cubic perovskite BaNbO3 (space group Pm-3m, cubic), at 5 GPa by PET-OMAD-S (machine-learned potential) => speed of sound (longitudinal, polycrystalline) 6.853 km/s, polycrystalline transverse sound velocity 3.724 km/s, Debye temperature from elastic constants 523.0 K
AlB2-type MnB2 (space group P6/mmm, hexagonal), [0001]–[11-20] shear strain: +2.25% by PBEsol+DMFT => largest paramagnetic-state d-shell local moment at long times 1.809 Bohr magnetons, largest instantaneous d-shell moment m_inst 2.496 Bohr magnetons
Au3VS3Se (space group R3m, rhombohedral) by r²SCAN+SOC => cell volume per atom 25 A^3/atom
LaYFe2Ge2Si4 (space group Amm2, orthorhombic), at the lattice parameters of LaYRu2Ge2Si4 by r2SCAN => lowest zone-centre optic mode frequency (negative when imaginary) 78.49 1/cm
Ga2BP3 (space group P3m1, trigonal), +2.4% uniaxial strain parallel to [0001] by evGW0@r²SCAN => calculated smallest valence-to-conduction band gap at the same k-point 1.916 eV
intermetallic CaLaIn4 (space group Imm2, orthorhombic), -3% uniaxial strain parallel to [100] by r2SCAN => lowest zone-centre optic mode frequency (negative when imaginary) 32.97 1/cm
cesium rubidium lithium iodide CsRbLi2I4 (space group Imm2, orthorhombic) by PBEsol => electron effective mass 0.33 m_e
AgInSiSe4 (space group I-4, tetragonal) by r2SCAN => formation enthalpy -0.5 eV per atom
intermetallic Nb7Au (space group P4/mmm, tetragonal) by r2SCAN (remark: without LO-TO splitting) => top zone-centre optical mode 242 1/cm
yttrium scandium gallium oxide YSc2GaO (space group P4/mmm, tetragonal) by vdW-DF2 => near-Fermi-level density of states (DOS, window half-width ≈ 0.2 eV) 0.700 states/eV per atom, polarization-averaged intraband plasma energy 3.722 eV, ħω_p,ab 3.636 eV, Drude ħω_p (c-axis component) 3.888 eV, directionally averaged resistivity–mean free path product 13.37 10⁻¹⁶ Ω m², (ρλ)_ab 13.61 10⁻¹⁶ Ω m²
BeZnGe2Bi4 (space group I-4, tetragonal) by PET-OMat-S (machine-learned potential) => cell volume per atom 31 A^3/atom
Ti4WCu3 (space group P4/mmm) by LDA => near-Fermi-level density of states (DOS, window half-width ≈ 0.2 eV) 1.241 states/eV per atom, DOS spin polarization near EF -0.27 %, maximum local spin moment 0.402 Bohr magnetons